According to r2SCAN meta-GGA, a Zn atom (bonded to 4 O and 1 H; to 4 O without the defect; 1.70 Å from the defect) at an O vacancy holding one H (charge -1; as H on metal; the missing O was bonded to 4 Zn; nearest metals Zn at 1.6 Å, Zn at 1.6 Å, Zn at 1.8 Å, Zn at 2.1 Å and Zn at 3.3 Å) in amorphous indium zinc oxide with an atomic In:Zn ratio of 1:2 (remark: not checked against measurements; a learned potential made the glass; it may ionize in a larger cell; metals trap two of the electrons, and in HSE06 such forms are almost never as stable as charge +1; without the cell's charged background, about 0.2 eV higher per unit of positive charge; with the core hole its sign may differ) has a ΔEB(Zn 1s, initial state) with respect to the pristine-film Zn average of 0.05 eV and an initial-state zinc 1s core-electron binding energy minus that of the same atom without the defect of -0.19 eV.

At the r2SCAN meta-GGA level, a Zn atom (bonded to 4 O; 2.89 Å from the defect) at an O vacancy (charge 0; the missing O was bonded to 1 In and 2 Ga; nearest metals Ga at 1.5 Å, Ga at 1.6 Å, In at 2.3 Å, Zn at 2.9 Å and Zn at 2.9 Å) in non-crystalline In–Ga–Zn oxide with [In]:[Ga]:[Zn] = 1:2:1 (remark: not checked against measurements; a learned potential made the glass; with the core hole its sign may differ) shows a ΔEB(Zn 1s, initial state) with respect to the pristine-film Zn average of -0.44 eV and an initial-state zinc 1s core-electron binding energy minus that of the same atom without the defect of 0.02 eV.

At the r2SCAN meta-GGA level, a Zn atom (bonded to 4 O; 2.51 Å from the defect) at interstitial H (charge +1; as a hydroxyl; nearest metals Zn at 2.5 Å, In at 2.5 Å, In at 2.8 Å, In at 2.9 Å and Ga at 2.9 Å) in non-crystalline In–Ga–Zn oxide with [In]:[Ga]:[Zn] = 3:1:2 (remark: not checked against measurements; a learned potential made the glass; without the cell's charged background, about 0.2 eV higher per unit of positive charge; with the core hole its sign may differ) shows a ΔEB(Zn 1s, initial state) with respect to the pristine-film Zn average of 0.05 eV and an initial-state zinc 1s core-electron binding energy minus that of the same atom without the defect of 0.16 eV.

At the r2SCAN meta-GGA level, a Zn atom (bonded to 5 O; 3.10 Å from the defect) at an O vacancy holding one H (charge -1; as H on metal; the missing O was bonded to 1 In and 3 Zn; nearest metals Zn at 1.9 Å, Zn at 2.0 Å, Zn at 2.1 Å, In at 2.2 Å and Zn at 3.1 Å) in amorphous indium zinc oxide with an atomic In:Zn ratio of 1:3 (remark: not checked against measurements; a learned potential made the glass; it may ionize in a larger cell; metals trap two of the electrons, and in HSE06 such forms are almost never as stable as charge +1; without the cell's charged background, about 0.2 eV higher per unit of positive charge; with the core hole its sign may differ) shows a ΔEB(Zn 1s, initial state) with respect to the pristine-film Zn average of 0.35 eV and an initial-state zinc 1s core-electron binding energy minus that of the same atom without the defect of 0.07 eV.

At the r2SCAN meta-GGA level, a Zn atom (bonded to 4 O; 3.17 Å from the defect) at an O vacancy holding two H (charge +2; as one H on metal and a hydroxyl; the missing O was bonded to 4 In; nearest metals In at 2.1 Å, In at 2.3 Å, In at 2.3 Å, In at 2.7 Å and Zn at 3.7 Å) in amorphous In-Zn oxide (In:Zn = 2:1) (remark: not checked against measurements; a learned potential made the glass; without the cell's charged background, about 0.2 eV higher per unit of positive charge; with the core hole its sign may differ) shows a ΔEB(Zn 1s, initial state) with respect to the pristine-film Zn average of 0.63 eV and an initial-state zinc 1s core-electron binding energy minus that of the same atom without the defect of 0.33 eV.

At the r2SCAN meta-GGA level, a Zn atom (bonded to 4 O; 3.21 Å from the defect) at interstitial H (charge -1; as a hydroxyl; nearest metals Zn at 2.4 Å, Zn at 2.4 Å, Zn at 2.6 Å, Zn at 2.7 Å and Zn at 3.2 Å) in amorphous gallium zinc oxide with an atomic Ga:Zn ratio of 1:1 (remark: not checked against measurements; a learned potential made the glass; metals trap two of the electrons; includes a lasting rearrangement of the glass; without the cell's charged background, about 0.2 eV higher per unit of positive charge; with the core hole its sign may differ) shows a ΔEB(Zn 1s, initial state) with respect to the pristine-film Zn average of -0.64 eV and an initial-state zinc 1s core-electron binding energy minus that of the same atom without the defect of 0.11 eV.

According to r2SCAN meta-GGA, a Zn atom (bonded to 4 O; 3.90 Å from the defect) at an O vacancy with one H 2.3 Å away (charge -1; as H on metal; the missing O was bonded to 1 Ga and 3 Zn; the metals nearest to the vacant site are Ga at 1.5 Å, Zn at 1.7 Å, Zn at 1.7 Å, Zn at 2.6 Å and In at 3.4 Å) in non-crystalline In–Ga–Zn oxide with [In]:[Ga]:[Zn] = 1:3:6 (remark: not checked against measurements; a learned potential made the glass; metals trap two of the electrons, and in HSE06 such forms are almost never as stable as charge +1; without the cell's charged background, about 0.2 eV higher per unit of positive charge; with the core hole its sign may differ) has a ΔEB(Zn 1s, initial state) with respect to the pristine-film Zn average of 0.01 eV and an initial-state zinc 1s core-electron binding energy minus that of the same atom without the defect of 0.00 eV.

At the r2SCAN meta-GGA level, a Zn atom (bonded to 4 O; 3.01 Å from the defect) at an O vacancy holding one H (charge -1; as H on metal; the missing O was bonded to 3 Ga; nearest metals Ga at 1.5 Å, Ga at 1.7 Å, Ga at 2.1 Å, Zn at 3.6 Å and Ga at 3.6 Å) in amorphous Ga-Zn oxide (Ga:Zn = 2:1) (remark: not checked against measurements; a learned potential made the glass; metals trap two of the electrons; without the cell's charged background, about 0.2 eV higher per unit of positive charge; with the core hole its sign may differ) shows a ΔEB(Zn 1s, initial state) with respect to the pristine-film Zn average of -0.25 eV and an initial-state zinc 1s core-electron binding energy minus that of the same atom without the defect of -0.01 eV.

According to r2SCAN meta-GGA, a Zn atom (bonded to 3 O; to 4 O without the defect; 2.33 Å from the defect) at an O vacancy (charge 0; the missing O was bonded to 1 In and 3 Zn; nearest metals Zn at 1.6 Å, Zn at 2.1 Å, Zn at 2.3 Å, In at 2.6 Å and Zn at 3.3 Å) in amorphous indium zinc oxide with an atomic In:Zn ratio of 1:5 (remark: not checked against measurements; a learned potential made the glass; with the core hole its sign may differ) has a ΔEB(Zn 1s, initial state) with respect to the pristine-film Zn average of 0.84 eV and an initial-state zinc 1s core-electron binding energy minus that of the same atom without the defect of 0.66 eV.

At the r2SCAN meta-GGA level, a Zn atom (bonded to 4 O; 3.96 Å from the defect) at interstitial H (charge -1; as H on metal; nearest metals In at 1.8 Å, In at 1.9 Å, Zn at 2.7 Å, Zn at 3.4 Å and In at 3.4 Å) in non-crystalline In–Ga–Zn oxide with [In]:[Ga]:[Zn] = 5:1:3 (remark: not checked against measurements; a learned potential made the glass; usually not the lowest form at this charge; includes a lasting rearrangement of the glass; without the cell's charged background, about 0.2 eV higher per unit of positive charge; with the core hole its sign may differ) shows a ΔEB(Zn 1s, initial state) with respect to the pristine-film Zn average of -0.20 eV and an initial-state zinc 1s core-electron binding energy minus that of the same atom without the defect of -0.37 eV.

At the r2SCAN meta-GGA level, a Zn atom (bonded to 4 O; to 5 O without the defect; 2.23 Å from the defect) at an O vacancy (charge +2; the missing O was bonded to 2 In and 2 Zn; nearest metals Zn at 2.2 Å, Zn at 2.2 Å, Ga at 2.7 Å, In at 2.8 Å and In at 2.9 Å) in non-crystalline In–Ga–Zn oxide with [In]:[Ga]:[Zn] = 1:1:4 (remark: not checked against measurements; a learned potential made the glass; without the cell's charged background, about 0.2 eV higher per unit of positive charge; with the core hole its sign may differ) shows a ΔEB(Zn 1s, initial state) with respect to the pristine-film Zn average of 0.04 eV and an initial-state zinc 1s core-electron binding energy minus that of the same atom without the defect of -0.14 eV.

According to r2SCAN meta-GGA, a Zn atom (bonded to 4 O; 3.64 Å from the defect) at an O vacancy holding one H (charge +1; as H on metal; the missing O was bonded to 1 In, 1 Ga and 1 Zn; nearest metals Ga at 2.1 Å, Zn at 2.1 Å, In at 2.7 Å, Ga at 2.7 Å and Zn at 3.1 Å) in amorphous In-Ga-Zn oxide (In:Ga:Zn = 1:4:1) (remark: not checked against measurements; a learned potential made the glass; without the cell's charged background, about 0.2 eV higher per unit of positive charge; with the core hole its sign may differ) has a ΔEB(Zn 1s, initial state) with respect to the pristine-film Zn average of 0.02 eV and an initial-state zinc 1s core-electron binding energy minus that of the same atom without the defect of 0.08 eV.

According to r2SCAN meta-GGA, a Zn atom (bonded to 4 O; 3.35 Å from the defect) at an O vacancy holding one H (charge -1; as H on metal; the missing O was bonded to 1 Ga and 2 Zn; nearest metals Zn at 1.4 Å, Ga at 1.6 Å, Zn at 2.3 Å, Zn at 3.2 Å and Zn at 3.3 Å) in amorphous gallium zinc oxide with an atomic Ga:Zn ratio of 1:2 (remark: not checked against measurements; a learned potential made the glass; metals trap two of the electrons, and in HSE06 such forms are almost never as stable as charge +1; without the cell's charged background, about 0.2 eV higher per unit of positive charge; with the core hole its sign may differ) has a ΔEB(Zn 1s, initial state) with respect to the pristine-film Zn average of 0.37 eV and an initial-state zinc 1s core-electron binding energy minus that of the same atom without the defect of 0.02 eV.

At the r2SCAN meta-GGA level, a Zn atom (with a share of the trapped electrons; neighbours O at 1.87 Å; nearest metal Zn at 2.45 Å; 3.75 Å from the defect) at an O vacancy holding one H (charge -1; as H on metal; the missing O was bonded to 2 Ga and 1 Zn; nearest metals Ga at 1.6 Å, Zn at 2.0 Å, Ga at 2.9 Å, Zn at 3.0 Å and Zn at 3.3 Å) in amorphous Ga-Zn oxide (Ga:Zn = 1:5) (remark: not checked against measurements; a learned potential made the glass; metals trap two of the electrons, and in HSE06 such forms are almost never as stable as charge +1; without the cell's charged background, about 0.2 eV higher per unit of positive charge; with the core hole its sign may differ) shows a ΔEB(Zn 1s, initial state) with respect to the pristine-film Zn average of 0.93 eV and an initial-state zinc 1s core-electron binding energy minus that of the same atom without the defect of 0.65 eV.

According to r2SCAN meta-GGA, a Zn atom (bonded to 4 O; 3.22 Å from the defect) at an O vacancy holding one H (charge -1; as H on metal; the missing O was bonded to 2 In and 2 Zn; nearest metals Zn at 1.5 Å, In at 1.7 Å, Zn at 2.1 Å, In at 2.5 Å and In at 3.5 Å) in non-crystalline In–Ga–Zn oxide with [In]:[Ga]:[Zn] = 2:1:3 (remark: not checked against measurements; a learned potential made the glass; it may ionize in a larger cell; metals trap two of the electrons, and in HSE06 such forms are almost never as stable as charge +1; without the cell's charged background, about 0.2 eV higher per unit of positive charge; with the core hole its sign may differ) has a ΔEB(Zn 1s, initial state) with respect to the pristine-film Zn average of 0.04 eV and an initial-state zinc 1s core-electron binding energy minus that of the same atom without the defect of -0.02 eV.

At the r2SCAN meta-GGA level, a Zn atom (with a share of the trapped electrons; neighbours O at 1.93, 1.95 and 2.40 Å; nearest metal Ga at 2.42 Å; 1.56 Å from the defect) at an O vacancy with one H 2.0 Å away (charge -1; as H on metal; the missing O was bonded to 1 In, 1 Ga and 1 Zn; the metals nearest to the vacant site are Zn at 1.6 Å, Ga at 1.7 Å, In at 2.3 Å, Zn at 3.4 Å and In at 3.4 Å) in non-crystalline In–Ga–Zn oxide with [In]:[Ga]:[Zn] = 5:1:6 (remark: not checked against measurements; a learned potential made the glass; it may ionize in a larger cell; metals trap two of the electrons, and in HSE06 such forms are almost never as stable as charge +1; without the cell's charged background, about 0.2 eV higher per unit of positive charge; with the core hole its sign may differ) shows a ΔEB(Zn 1s, initial state) with respect to the pristine-film Zn average of 0.46 eV and an initial-state zinc 1s core-electron binding energy minus that of the same atom without the defect of 0.50 eV.

According to r2SCAN meta-GGA, a Zn atom (bonded to 4 O; 3.91 Å from the defect) at interstitial H (charge -1; as a hydroxyl; nearest metals Ga at 2.4 Å, Ga at 2.5 Å, Ga at 2.6 Å, Ga at 2.6 Å and Ga at 2.9 Å) in amorphous Ga-Zn oxide (Ga:Zn = 5:1) (remark: not checked against measurements; a learned potential made the glass; metals trap two of the electrons; includes a lasting rearrangement of the glass; without the cell's charged background, about 0.2 eV higher per unit of positive charge; with the core hole its sign may differ) has a ΔEB(Zn 1s, initial state) with respect to the pristine-film Zn average of -0.23 eV and an initial-state zinc 1s core-electron binding energy minus that of the same atom without the defect of -0.15 eV.

At the r2SCAN meta-GGA level, a Zn atom (bonded to 4 O; 3.51 Å from the defect) at an O vacancy holding one H (charge -1; as H on metal; the missing O was bonded to 1 In, 2 Ga and 1 Zn; nearest metals Ga at 1.6 Å, Ga at 1.8 Å, Zn at 2.5 Å, In at 2.8 Å and Ga at 3.3 Å) in non-crystalline In–Ga–Zn oxide with [In]:[Ga]:[Zn] = 2:3:1 (remark: not checked against measurements; a learned potential made the glass; metals trap two of the electrons, and in HSE06 such forms are almost never as stable as charge +1; without the cell's charged background, about 0.2 eV higher per unit of positive charge; with the core hole its sign may differ) shows a ΔEB(Zn 1s, initial state) with respect to the pristine-film Zn average of -0.17 eV and an initial-state zinc 1s core-electron binding energy minus that of the same atom without the defect of 0.00 eV.

According to r2SCAN meta-GGA, a Zn atom (bonded to 4 O; to 3 O without the defect; 2.58 Å from the defect) at interstitial H (charge +1; as a hydroxyl; nearest metals Ga at 2.4 Å, Zn at 2.6 Å, In at 2.7 Å, Ga at 3.2 Å and Zn at 3.3 Å) in low-density a-InGaZnO4 (ρ = 4.75 g/cm³) (remark: not checked against measurements; a learned potential made the glass; includes a lasting rearrangement of the glass; without the cell's charged background, about 0.2 eV higher per unit of positive charge; with the core hole its sign may differ) has a ΔEB(Zn 1s, initial state) with respect to the pristine-film Zn average of 0.01 eV and an initial-state zinc 1s core-electron binding energy minus that of the same atom without the defect of -0.80 eV.

According to r2SCAN meta-GGA, a Zn atom (bonded to 4 O; 3.11 Å from the defect) at an O vacancy (charge 0; the missing O was bonded to 2 In and 1 Ga; nearest metals In at 1.3 Å, In at 1.9 Å, Ga at 2.6 Å, Zn at 3.1 Å and In at 3.9 Å) in non-crystalline In–Ga–Zn oxide with [In]:[Ga]:[Zn] = 4:1:1 (remark: not checked against measurements; a learned potential made the glass; with the core hole its sign may differ) has a ΔEB(Zn 1s, initial state) with respect to the pristine-film Zn average of -0.18 eV and an initial-state zinc 1s core-electron binding energy minus that of the same atom without the defect of 0.01 eV.

At the r2SCAN meta-GGA level, a Zn atom (bonded to 4 O; 3.50 Å from the defect) (the higher in shift of 2 such) at an O vacancy with one H 3.8 Å away (charge -1; as H on metal; the missing O was bonded to 3 Ga; the metals nearest to the vacant site are Ga at 1.4 Å, In at 2.1 Å, Zn at 2.4 Å, Ga at 3.3 Å and Ga at 3.4 Å) in amorphous In-Ga-Zn oxide (In:Ga:Zn = 1:3:2) (remark: not checked against measurements; a learned potential made the glass; metals trap two of the electrons, and in HSE06 such forms are almost never as stable as charge +1; without the cell's charged background, about 0.2 eV higher per unit of positive charge; with the core hole its sign may differ) shows a ΔEB(Zn 1s, initial state) with respect to the pristine-film Zn average of 0.53 eV and an initial-state zinc 1s core-electron binding energy minus that of the same atom without the defect of 0.04 eV.

According to r2SCAN meta-GGA, a Zn atom (bonded to 4 O; 3.92 Å from the defect) at interstitial H (charge -1; as a hydroxyl; nearest metals Zn at 2.4 Å, In at 2.5 Å, Zn at 2.6 Å, Zn at 3.0 Å and In at 3.0 Å) in non-crystalline In–Ga–Zn oxide with [In]:[Ga]:[Zn] = 2:1:2 (remark: not checked against measurements; a learned potential made the glass; it may ionize in a larger cell; metals trap two of the electrons, and in HSE06 such forms are almost never as stable as charge +1; includes a lasting rearrangement of the glass; without the cell's charged background, about 0.2 eV higher per unit of positive charge; with the core hole its sign may differ) has a ΔEB(Zn 1s, initial state) with respect to the pristine-film Zn average of 0.27 eV and an initial-state zinc 1s core-electron binding energy minus that of the same atom without the defect of 0.07 eV.

According to r2SCAN meta-GGA, a Zn atom (bonded to 3 O; to 4 O without the defect; 1.80 Å from the defect) at an O vacancy (charge 0; the missing O was bonded to 1 In and 2 Zn; nearest metals In at 1.2 Å, Zn at 1.8 Å, Zn at 1.8 Å, In at 3.4 Å and Zn at 3.5 Å) in amorphous indium zinc oxide with an atomic In:Zn ratio of 1:1 (remark: not checked against measurements; a learned potential made the glass; with the core hole its sign may differ) has a ΔEB(Zn 1s, initial state) with respect to the pristine-film Zn average of 0.71 eV and an initial-state zinc 1s core-electron binding energy minus that of the same atom without the defect of 1.00 eV.

At the r2SCAN meta-GGA level, a Zn atom (bonded to 4 O; to 5 O without the defect; 2.12 Å from the defect) at an O vacancy holding one H (charge +1; as H on metal; the missing O was bonded to 2 In, 1 Ga and 1 Zn; nearest metals Ga at 1.8 Å, Zn at 2.1 Å, In at 2.2 Å, In at 2.5 Å and In at 3.4 Å) in non-crystalline In–Ga–Zn oxide with [In]:[Ga]:[Zn] = 3:2:1 (remark: not checked against measurements; a learned potential made the glass; without the cell's charged background, about 0.2 eV higher per unit of positive charge; with the core hole its sign may differ) shows a ΔEB(Zn 1s, initial state) with respect to the pristine-film Zn average of 0.25 eV and an initial-state zinc 1s core-electron binding energy minus that of the same atom without the defect of 0.43 eV.